compound, system, method, remark, result
gaseous HfCpF, name: (cyclopentadienyl)fluorohafnium, CCSD(T)//ωB97X-D3(BJ), "not checked against measurements; not a one-electron transition, so may not be a spectrum's first strong band", vertical IE 6.78 eV
gaseous PMe2(OtBu), name: (tert-butoxy)dimethylphosphine, PBE0-D3(BJ)//ωB97X-D3(BJ), not checked against measurements, vertical IE 8.08 eV; adiabatic IE 7.30 eV
gaseous ZnCl(acac), name: (acetylacetonato)chlorozinc, PBE0-D3(BJ)//ωB97X-D3(BJ), not checked against measurements, vertical IE 9.12 eV; adiabatic IE 8.72 eV; vertical first electron affinity 0.31 eV; adiabatic electron affinity EA_ad 0.65 eV; anion VDE 0.97 eV
gaseous GaHEt2, name: diethylhydridogallium, B2GP-PLYP-D3(BJ)//ωB97X-D3(BJ), -, vertical IE 9.07 eV
gaseous SnCl2(OH2), name: aquadichlorotin, PBE0-D3(BJ)//ωB97X-D3(BJ), not checked against measurements, vertical IE 9.61 eV; adiabatic IE 9.05 eV; vertical first electron affinity 0.34 eV; AEA (anion consists of loosely bound fragments) 1.43 eV; vertical detachment energy (VDE) of the anion as a loosely bound fragment complex 2.13 eV
gaseous AuCl(N2), name: chloro(dinitrogen)gold, r²SCAN-D4//ωB97X-D3(BJ), not checked against measurements, vertical IE 10.12 eV; adiabatic IE 10.14 eV; vertical first electron affinity 0.33 eV; AEA (anion consists of loosely bound fragments) 0.87 eV; vertical detachment energy (VDE) of the anion as a loosely bound fragment complex 2.59 eV
gaseous TaH2, name: tantalum dihydride, B2GP-PLYP-D3(BJ)//ωB97X-D3(BJ), not checked against measurements; a ground state's spin is unsure, vertical IE 7.40 eV; adiabatic IE 7.30 eV
gaseous InMe3(PMe3), name: trimethyl(trimethylphosphine)indium, ωB97M-V//ωB97X-D3(BJ), not checked against measurements, vertical IE 8.24 eV; adiabatic IE 7.21 eV
gaseous RhF(OH), name: fluoro(hydroxo)rhodium, CCSD(T)//ωB97X-D3(BJ), not checked against measurements; spin-contaminated, vertical IE 10.20 eV
gaseous Sc(NH2)3, name: triamidoscandium, PBE0-D3(BJ)//ωB97X-D3(BJ), not checked against measurements, vertical IE 8.45 eV; adiabatic IE 8.12 eV
gaseous Si(nPr)(OMe), name: methoxo(propyl)silicon, B2GP-PLYP-D3(BJ)//ωB97X-D3(BJ), not checked against measurements, vertical IE 8.01 eV; adiabatic IE 7.54 eV; adiabatic electron affinity EA_ad 0.13 eV; anion VDE 0.31 eV
gaseous BF3(OH2), name: aquatrifluoroboron, CCSD(T)//ωB97X-D3(BJ), not checked against measurements, vertical IE 14.61 eV; IE_ad (cation made up of loosely associated fragments) 12.18 eV; AEA (anion consists of loosely bound fragments) 0.11 eV